Simulation summary

ZnCd3S4 (space group I-42m); r²SCAN; formation energy per atom -0.84 eV/atom
Rb2Si2O5 (space group P21/c); r²SCAN; formation energy per atom -2.73 eV/atom; vs expt.: Rb2Si2O5 (phase not stated): formation enthalpy = -589.3 kcal/mol (298 K)
PbNiCe (space group F-43m); r²SCAN; formation energy per atom -0.51 eV/atom
ilmenite TiFeO3; r²SCAN; formation energy per atom -2.54 eV/atom; vs expt.: formation enthalpy = -1231.9 kJ/mol (ilmenite, 298 K, internally consistent dataset, optimised value)
Nb2V4O9 (space group P3c1); r2SCAN+U; formation energy per atom -2.60 eV/atom
AlCr8Si3B8 (space group Immm); PBEsol; formation energy per atom -0.50 eV/atom
PaLiO3 (space group Cmcm); r²SCAN; formation energy per atom -3.43 eV/atom
BN (space group P-6m2); r²SCAN; formation energy per atom -1.38 eV/atom; vs expt.: BN (hexagonal, P63/mmc): formation enthalpy = -254.4 kJ/mol (298 K)